{"formula": "bare Mo(110) slab", "case": "I atom (bonded to 3 Mo of the surface; one of 2 alike) of reacted SiH2I2 (split into Si (on Mo), 2 × H (on Mo) and 2 × I (on Mo)), at a coverage of 0.89/nm²", "xc": "RPBE ΔSCF on r2SCAN+rVV10 geometries", "remark": "not checked against measurements; other products may be lower", "core-level I 3d5/2 binding-energy shift (relative to I bonded to Si in gaseous SiH2I2, after adding the adsorbate-free surface's work function) [eV]": -1.91}
{"formula": "Sn-doped SrTiO₃ perovskite (2 Sn replacing Ti per 8 f.u.)", "case": "one quasi-random cell, stress-free, space group Cmc21, pseudocubic axes a ≤ b ≤ c", "xc": "DFT-LDA", "remark": "the same calculation in r2SCAN+rVV10 missed its lab check; the cell is polar, so this may be a frozen ferroelectric's response; omits the quantum motion that keeps real SrTiO3 non-polar", "soft-mode frequency along a [cm-1]": 99, "soft-mode frequency along b [cm-1]": 69, "soft-mode frequency along c [cm-1]": 69, "soft-mode share of the ionic permittivity along a": 0.15, "soft-mode share of the ionic permittivity along b": 0.48, "soft-mode share of the ionic permittivity along c": 0.48}
{"formula": "SiF4 adsorbed on bare AlN(10-10)", "case": "coverage 1.08 per nm², reacted: split into SiF3 (on Al and N) and F (on Al), 1 Si-F bond opened", "xc": "r2SCAN+rVV10", "remark": "not checked against measurements; other products may be lower", "reactive adsorption energy from the gas (negative if exothermic) [eV]": -3.73}
{"formula": "h-BN", "sg": "P63/mmc", "case": "interstitial Zn", "xc": "r2SCAN+rVV10", "Bader charge of the Zn atom (defect charge +2) [e]": 1.22, "Bader charge of the Zn atom (defect charge +1) [e]": 0.68, "Bader charge of the Zn atom (defect charge 0) [e]": 0.11, "Bader charge of the Zn atom (defect charge -1) [e]": 0.09}
{"formula": "Al in place of Hf paired with a vacancy of O at the 180° domain wall on (010) in polar orthorhombic (Pca21) Hf0.5Zr0.5O2", "case": "with the tetragonal pattern reversed and the polar layers in register, which is locally Pbca, cations ordered in planes that alternate along c, charge +1, defect at (0, 0, 0) and (0.25, -0.25, 0.25) of the non-polar parent's cell, 3-fold O site, one defect per 53 Å² of wall, wall moving with oxygen crossing the cation plane", "xc": "r2SCAN on r2SCAN+rVV10 geometries", "remark": "not checked against measurements", "barrier for the same area of wall without the defect [eV]": 0.774}
{"formula": "the gas-phase dissociation SiEtF⁺ → SiF⁺ + C2H5", "xc": "ωB97M-V//ωB97X-D3(BJ)", "remark": "not checked against measurements", "dissociation energy at 0 K [eV]": 1.72}
{"formula": "otherwise Cl-covered Si(001)-2×1", "case": "reaction SiH4(g) → SiH3* + H* (dissociative adsorption) at the two atoms of one dimer (bare Si and bare Si), 2.36 nm² cell", "xc": "transition-state theory on HSE06-D3(BJ)//r2SCAN+rVV10 with a ωB97M-V cluster correction", "remark": "r2SCAN+rVV10 missed its lab check on barriers", "log10 of the rate of crossing the barrier in s⁻¹ (from the gas at 1 Torr, per free site, 400 °C)": 4.0, "log10 of the rate of crossing the barrier in s⁻¹ (from the gas at 1 Torr, per free site, 600 °C)": 3.8, "log10 of the rate of crossing the barrier in s⁻¹ (from the gas at 1 Torr, per free site, 800 °C)": 3.7, "log10 of the rate of crossing the barrier in s⁻¹ (from the gas at 1 Torr, per free site, 1000 °C)": 3.6, "log10 of the rate constant of crossing the barrier in s⁻¹ (from the adsorbed state, 400 °C)": 9.6, "log10 of the rate constant of crossing the barrier in s⁻¹ (from the adsorbed state, 600 °C)": 10.2}
{"formula": "gaseous CF3CF=CHF", "case": "name: (Z)-1,2,3,3,3-pentafluoropropene", "xc": "ωB97M-V//ωB97X-D3(BJ)", "remark": "the ion is twisted about the double bond; the ion is at best metastable", "C 2p share of the extra electron's orbital in the relaxed anion [%]": 69, "F 2p share of the extra electron's orbital in the relaxed anion [%]": 14, "C 2s share of the extra electron's orbital in the relaxed anion [%]": 8, "share of the extra electron's orbital in the relaxed anion that lies outside the free atoms' occupied shells [%]": 8, "root-mean-square radius of the extra electron's orbital in the relaxed anion [Å]": 1.8}
{"formula": "I atom transfer from adsorbed Al(CH₃)I to the Al-terminated θ-CuAl₂(001) surface, leaving Al(CH₃)*", "xc": "rev-vdW-DF2", "Al-I distance in the transition state (breaking bond) [Å]": 3.68, "magnitude of the transition state's imaginary frequency (rigid slab) [cm-1]": 25, "zero-point correction to the forward barrier [eV]": -0.02}
{"formula": "methylated a-SiO₂ slab modeling SiOCH, bearing 2.8 Si-CH₃ groups and 1.4 OH groups per nm²", "case": "reaction O-H* + Ru(EtCp)2 → O-Ru(EtCp)* + EtCpH (Ru(EtCp)2 = bis(ethylcyclopentadienyl)ruthenium) at a full inhibitor layer of HCOOH (bound by HCOOH + OH* → CHO2* + H2O; 1.4 per nm²), less one molecule per cell,, 1.45 nm² surface unit cell", "xc": "ωB97M-V//r2SCAN+rVV10", "remark": "not checked against measurements; one patch of a glass that a learned potential made; the slab may have a lower form", "transition-state energy (relative to the separated reactants) [eV]": 2.09, "activation barrier (from the adsorbed state) [eV]": 2.83, "shift of the transition-state energy by the inhibitor (inhibited less uninhibited surface, each at its best site) [eV]": 0.65, "reaction energy (from the separated reactants to the adsorbed products) [eV]": 1.25, "reaction energy (from the separated reactants to the separated products) [eV]": 2.53}
{"formula": "non-crystalline InGaZnO₄", "case": "96 O atoms, defect-free, melt-quenched sample 4", "xc": "r2SCAN with semicore states", "remark": "such values missed their lab check; a learned potential made the glass", "mean size of the quadrupole coupling C_Q of ¹⁷O (over all) [MHz]": 3.66, "mean size of the quadrupole coupling C_Q of ¹⁷O (over the 54 bonded to 3 metals) [MHz]": 4.63, "mean size of the quadrupole coupling C_Q of ¹⁷O (over the 42 bonded to 4 metals) [MHz]": 2.41}
{"formula": "the gas-phase dissociative ionization e⁻ + NbF4Cl → NbF3Cl + F⁺ + 2 e⁻", "xc": "ωB97M-V//ωB97X-D3(BJ)", "remark": "not checked against measurements", "thermochemical threshold energy at 0 K [eV]": 22.46}
{"formula": "the reaction AlH2(Cp)* → AlH(Cp)* + H* on Al-terminated Al3Ta(110)", "xc": "optB88-vdW//rev-vdW-DF2", "remark": "this method puts whole depositions too far uphill", "reaction energy (each species adsorbed separately) [eV]": 0.78}
{"formula": "gaseous WO(NH2)", "case": "name: amidooxotungsten", "xc": "r2SCAN-D4//ωB97X-D3(BJ)", "remark": "not checked against measurements", "vertical ionization energy [eV]": 8.24, "vertical electron affinity [eV]": 0.94}
{"formula": "one F atom on free-standing monolayer 1H-MoS2 with O in place of one S of the upper face", "xc": "r2SCAN+rVV10", "remark": "r2SCAN+rVV10 missed the one such barrier measured", "energy relative to the free atom (at the transition state for passing through) [eV]": 1.74, "energy relative to ½ F2 (at the transition state for passing through) [eV]": 2.58}
{"formula": "HfAl", "sg": "Cmcm", "case": "interstitial C", "xc": "RPBE + defect scattering theory", "remark": "not checked against measurements", "residual resistivity in the dilute limit (averaged over directions) [μΩ cm per at.%]": 14.1}
{"formula": "the aqueous cleavage of the Si-N bond of Si(NH2)3-NHSi(CH3)3 (a cluster model of SiCN) by HF with H3O⁺", "case": "3 further explicit waters, etchant at 1 mol/L, its parts already together, associative path", "xc": "PBE0-D3(BJ)/SMD//B3LYP-D4", "remark": "this method missed its lab check", "Gibbs energy of the product complex relative to the separated reactants (25 °C) [kJ/mol]": -188.1}
{"formula": "two-atom system of uncharged Na and Y in free space", "case": "Na → Y (at rest), vs. E_lab, classical scattering on the repulsive part of V(r), lowest state found", "xc": "scalar-relativistic r2SCAN", "remark": "not checked against measurements", "nuclear stopping cross section (at 126 eV) [eV Å²]": 142, "nuclear stopping cross section (at 378 eV) [eV Å²]": 234, "nuclear stopping cross section (at 1259 eV) [eV Å²]": 387, "nuclear stopping cross section (at 3776 eV) [eV Å²]": 529}
{"formula": "cubic MgO", "sg": "Fm3̄m", "case": "Ga–vacancy defect pair (Ga_Mg–V_Mg), ground-state configuration along the migration path", "xc": "GGA-PBEsol", "remark": "a rival form or path lies close; not checked against measurements", "lowest principal value of the elastic dipole (positive if it expands the crystal) (charge -1, Fermi level at the valence band top) [eV]": 1.1, "middle principal value of the elastic dipole (positive if it expands the crystal) (charge -1, Fermi level at the valence band top) [eV]": 1.1, "highest principal value of the elastic dipole (positive if it expands the crystal) (charge -1, Fermi level at the valence band top) [eV]": 1.6}
{"formula": "bare C54-TiSi2(001)", "case": "(dimethylamino)trimethylsilane adsorbed, 1.57 nm² cell", "xc": "RPBE//r2SCAN+rVV10", "remark": "not checked against measurements; includes a rearrangement of the surface; the slab has a lower form", "molecular adsorption energy (negative if bound) [eV]": 0.46}
{"formula": "bixbyite In2O3", "sg": "Ia-3", "case": "vacancy of In, charge -2, spin 1/2, on the In site with 6 O at a mean 2.19 Å, about C1 symmetry, nucleus: O with 3 In at 2.09 to 2.15 Å, 3.04 Å from the atom with the most spin", "xc": "HSE", "remark": "this charge is never the stable one", "net p spin on the atom (in its PAW sphere) [electrons]": 0.039}
{"formula": "reaction NiCp(NO)* + H* → Ni(NO)* + CpH* on Ni-terminated δ-Ni2Si(100) (axes b < a < c)", "xc": "RPBE//rev-vdW-DF2", "remark": "this method puts whole depositions too far uphill", "reaction energy (each species adsorbed separately) [eV]": -0.39}
{"formula": "bare NiAl(110)", "case": "surface Ni atom (bonded to 6 Al and 3 Ni, and to Cl of the adsorbate; 0.2 Å below the adsorbate-free surface's top heavy atom) beside reacted SOCl2 (split into OS (on Al and Ni) and 2 × Cl (on Al and Ni)), coverage 1.08 per nm²", "xc": "r2SCAN ΔSCF on r2SCAN+rVV10 geometries", "remark": "its lab check passed, but had no case like this; other products may be lower", "core-level Ni 2p3/2 binding energy (from the Fermi level, calibrated to one measured line) [eV]": 852.46, "core-level Ni 2p3/2 binding-energy shift (relative to the substrate's own line) [eV]": -0.41, "initial-state part of the Ni 2p3/2 shift (relative to the substrate's own line) [eV]": -0.36, "final-state (screening) part of the Ni 2p3/2 shift (relative to the substrate's own line) [eV]": -0.05}
{"formula": "the gas-phase reaction Al(OiPr)3 → Al(OH)(OiPr)2 + propene", "xc": "ωB97M(2)//PBE0-D3(BJ)", "remark": "not checked against measurements", "reaction enthalpy at 298 K [kJ/mol]": 59.3}